Within transition-state theory on rev-vdW-DF2//r2SCAN+rVV10, the reaction SiH2(NEt2)2 → C8H21N2Si* + H* (by C-H scission; SiH2(NEt2)2 = bis(diethylamino)silane) at a full inhibitor layer of aniline (bound by aniline → C6H6N* + ½ H2; 5.4 per nm²) on bare Cu(111) slab (1.48 nm² cell, gas at 10 Pa) (remark: not checked against measurements; a surface atom is drawn up, over an unknown barrier; from a constrained structure, not a true saddle; with estimated vibrations) is found to have an Arrhenius activation energy of the reaction from the adsorbed state at 250 °C of 2.47 eV, a log10[k(250 °C)/s⁻¹] for the adsorbed precursor state reacting of -11.6 and a log10 of the reaction probability at 250 °C of -26.7. The reaction [C4H9S]* + GaCl3 → Cl* + [C4H9S]GaCl2 at a full inhibitor layer of butanethiol (bound by BuSH → C4H9S* + ½ H2; 5.6 per nm²) on pristine TiN(100) (1.78 nm² cell, gas at 10 Pa) was studied in transition-state theory on optB88-vdW//r2SCAN+rVV10 (remark: not checked against measurements; from a constrained structure, not a true saddle; the reference layer relaxed to a lower form; the top may be a constrained point on the way into the layer; with estimated vibrations), where its Arrhenius activation energy of the reaction from the adsorbed state at 250 °C equals 1.50 eV, its log10[k(250 °C)/s⁻¹] for the adsorbed precursor state reacting equals -2.4 and its log10 of the reaction probability at 250 °C equals -15.2. The reaction O-H* + Ru(tmm)(CO)3 → O-Ru(CO)3(tmm·H)* (Ru(tmm)(CO)3 = tricarbonyl(trimethylenemethane)ruthenium) at a full inhibitor layer of (dimethylamino)dimethyl(3,3,3-trifluoropropyl)silane (bound by SiMe2(C2H4CF3)(NMe2) + H* → SiC5H10F3* + C2H7N; 2.1 per nm²), less one molecule per cell, on amorphous SiO2 surface bearing 4.1 OH groups per nm² (1.45 nm² cell, gas at 10 Pa) was studied in transition-state theory on rev-vdW-DF2//r2SCAN+rVV10 (remark: not checked against measurements; one patch of a glass that a learned potential made; the slab has a lower form; with estimated vibrations), where its Arrhenius activation energy of the reaction from the adsorbed state at 250 °C equals 1.22 eV, its log10[k(250 °C)/s⁻¹] for the adsorbed precursor state reacting equals 0.4, its log10(k_rev/s⁻¹) at 250 °C equals 2.7 and its log10(forward TOF / s⁻¹) at 250 °C, without the back reaction equals -8.4. The reaction Ru(tmm)(CO)3 → Ru(tmm)(CO)2* + CO* (Ru(tmm)(CO)3 = tricarbonyl(trimethylenemethane)ruthenium) at a full inhibitor layer of (dimethylamino)trimethylsilane (bound by SiMe3(NMe2) → SiC3H9* + C2H6N*; 1.1 per nm²), less one molecule per cell, on Ru(0001), with a quarter layer of O in hcp hollows (2×2) (1.76 nm² cell, gas at 10 Pa) was studied in transition-state theory on optB88-vdW//r2SCAN+rVV10 (remark: not checked against measurements; with estimated vibrations), where its Arrhenius activation energy of the reaction from the adsorbed state at 250 °C equals 0.28 eV, its log10[k(250 °C)/s⁻¹] for the adsorbed precursor state reacting equals 10.4, its log10(k_rev/s⁻¹) at 250 °C equals 6.5 and its log10(forward TOF / s⁻¹) at 250 °C, without the back reaction equals 4.2. Within transition-state theory on optB88-vdW//r2SCAN+rVV10, the reaction O-H* + Hf(NMe2)4 → O-Hf(NMe2)3* + HNMe2 (Hf(NMe2)4 = tetrakis(dimethylamido)hafnium) at a full inhibitor layer of FC6H4NH2 (bound by FC6H4NH2 + OH* → C6H5NF* + H2O; 3.3 per nm²) on amorphous HfO2 surface bearing 6.7 OH groups per nm² (1.19 nm² cell, gas at 10 Pa) (remark: not checked against measurements; a surface atom is drawn up, over an unknown barrier; from a constrained structure, not a true saddle; one patch of a glass that a learned potential made; the inhibitors move aside, over an unknown barrier; with estimated vibrations) is found to have an Arrhenius activation energy of the reaction from the adsorbed state at 250 °C of 1.20 eV, a log10[k(250 °C)/s⁻¹] for the adsorbed precursor state reacting of -1.7, a log10(k_rev/s⁻¹) at 250 °C of 9.2 and a log10 of the reaction probability at 250 °C of -11.0. The reaction HfCl4 → HfCl3* + Cl* at a full inhibitor layer of (3-aminopropyl)triethoxysilane (bound by APTES → SiC7H18NO2* + C2H5O*; 1.3 per nm²), less one molecule per cell, on bare W(110) (1.48 nm² cell, gas at 10 Pa) was studied in transition-state theory on optB88-vdW//r2SCAN+rVV10 (remark: not checked against measurements; with estimated vibrations), where its Arrhenius activation energy of the reaction from the adsorbed state at 250 °C equals 0.24 eV, its log10[k(250 °C)/s⁻¹] for the adsorbed precursor state reacting equals 10.8, its log10(k_rev/s⁻¹) at 250 °C equals 12.3 and its log10(forward TOF / s⁻¹) at 250 °C, without the back reaction equals 4.1. The reaction Mo(PhEt)2 → Mo(PhEt)* + PhEt (Mo(PhEt)2 = bis(ethylbenzene)molybdenum) on β-Si3N4(0001) surface with OH and NH densities of 6.0 and 6.0 nm⁻², respectively (1.50 nm² cell, gas at 10 Pa) was studied in transition-state theory on optB88-vdW//r2SCAN+rVV10 (remark: r2SCAN+rVV10 missed its lab check on sticking probabilities; a higher saddle may lie on the way; a lower path may exist; an upper limit; the slab has a lower form; with estimated vibrations), where its Arrhenius activation energy of the reaction from the adsorbed state at 250 °C equals 2.19 eV, its log10[k(250 °C)/s⁻¹] for the adsorbed precursor state reacting equals -8.3 and its log10 of the reaction probability at 250 °C equals -17.1. The reaction Ru(PhEt)(Et-chd) → Ru(PhEt)* + Et-chd* (Ru(PhEt)(Et-chd) = (1-ethyl-1,4-cyclohexadiene)(ethylbenzene)ruthenium) on bare Co(0001) slab (1.47 nm² cell, gas at 10 Pa) was studied in transition-state theory on optB88-vdW//r2SCAN+rVV10 (remark: r2SCAN+rVV10 missed its lab check on sticking probabilities; from a constrained structure, not a true saddle; the adsorbed molecule has a nearly broken bond; with estimated vibrations), where its Arrhenius activation energy of the reaction from the adsorbed state at 250 °C equals 1.01 eV and its log10[k(250 °C)/s⁻¹] for the adsorbed precursor state reacting equals 5.0. Within transition-state theory on HSE06-D3(BJ)//r2SCAN+rVV10, the reaction Si-H* + Si3H8 → Si-SiH3* + SiH3(SiH3) on (110)-oriented silicon terminated with one hydrogen per topmost surface atom (1.25 nm² cell, gas at 10 Pa) (remark: r2SCAN+rVV10 missed its lab check on sticking probabilities) is found to have an Arrhenius activation energy of the reaction from the adsorbed state at 250 °C of 2.31 eV, a log10[k(250 °C)/s⁻¹] for the adsorbed precursor state reacting of -10.6, a log10(k_rev/s⁻¹) at 250 °C of -11.2 and a log10 of the reaction probability at 250 °C of -23.1. Within transition-state theory on optB88-vdW//r2SCAN+rVV10, the reaction [C6H6N]H* + Hf(NMe2)4 → [C6H6N]Hf(NMe2)3* + HNMe2 (Hf(NMe2)4 = tetrakis(dimethylamido)hafnium) at a full inhibitor layer of aniline (bound by aniline → aniline*; 0.9 per nm²) on amorphous Al2O3 with a surface F density of 7.2 nm⁻² (1.11 nm² cell, gas at 10 Pa) (remark: not checked against measurements; an unconfirmed saddle; one patch of a glass that a learned potential made; the slab has a lower form; with estimated vibrations) is found to have an Arrhenius activation energy of the reaction from the adsorbed state at 250 °C of 0.53 eV, a log10[k(250 °C)/s⁻¹] for the adsorbed precursor state reacting of 8.0, a log10(k_rev/s⁻¹) at 250 °C of 7.6 and a log10 of the reaction probability at 250 °C of 0.0. The reaction Ru(EtCp)2 → C14H17Ru* + H* (by C-H scission; Ru(EtCp)2 = bis(ethylcyclopentadienyl)ruthenium) on amorphous-like RuO2 layer on Ru(0001) with 3.8 surface OH per nm² (modelling Ru's native oxide) (1.57 nm² cell, gas at 10 Pa) was studied in transition-state theory on r2SCAN+rVV10 (remark: this method missed its lab check on sticking probabilities; an approximate top, which may be no true saddle; one patch of a glass that a learned potential made), where its Arrhenius activation energy of the reaction from the adsorbed state at 250 °C equals 0.74 eV, its log10 of the forward prefactor in s⁻¹ at 250 °C, with the adsorbed state as the initial state equals 12.7, its log10[k(250 °C)/s⁻¹] for the adsorbed precursor state reacting equals 5.5, its log10(k_rev/s⁻¹) at 250 °C equals 0.3 and its log10(forward TOF / s⁻¹) at 250 °C, without the back reaction equals 3.5.